{"formula": "clean amorphous HfO₂ after addition of HCl at 0.8 nm⁻²", "case": "recoil ejection of HfCl from the surface, HfCl given 25.37 eV along the outward surface normal as one unit, bound by 5 Hf-O bonds, Hf 2.21 Å beneath the top atom, 1.19 nm² cell, T = 0 K, one MD run, leaving fragment counted as the kicked atoms and any ligands that stayed on them, without those that detached", "xc": "r²SCAN molecular dynamics", "remark": "may be off, as the trajectory didn't conserve energy well; a learned potential made the glass", "upward displacement of the departing fragment at t = 244.3 fs [Å]": 6.50, "upward displacement of the departing fragment at t = 283.3 fs [Å]": 7.02, "upward displacement of the departing fragment at t = 322.3 fs [Å]": 7.51, "upward displacement of the departing fragment at t = 378.46 fs [Å]": 8.01}
{"formula": "clean Cu(111) surface after addition of 6.1 H/nm²", "case": "recoil ejection of Cu from the surface, kick along the outward normal to the Cu atom, which has 9 Cu-Cu and 2 Cu-H bonds to the surface and lies 0.94 Å below the highest atom, 0.66 nm² cell at 0 K, one trajectory after a recoil of 5.279 eV, the departing fragment being the kicked atoms with any ligands that hung on them, less any that have broken away", "xc": "r²SCAN molecular dynamics", "upward displacement of the departing fragment at t = 134.28 fs [Å]": 3.51, "upward displacement of the departing fragment at t = 181.59 fs [Å]": 4.00}